First-principles data

InGaZnO4 in the amorphous state, O atom (bonded to 1 In, 1 Ga and 2 Zn; to 1 In, 1 Ga and 1 Zn without the defect; 2.80 Å from the defect) at interstitial H (charge -1; as a hydroxyl; nearest metals Ga at 2.4 Å, Ga at 2.6 Å, Zn at 2.9 Å, In at 2.9 Å and Zn at 3.0 Å)
functional: HSE06 on r2SCAN geometries
remark: such values missed their lab check; a learned potential made the glass; it may ionize in a larger cell; metals trap two of the electrons, and in HSE06 such forms are almost never as stable as charge +1; includes a lasting rearrangement of the glass
C_Q(¹⁷O): 2.61 MHz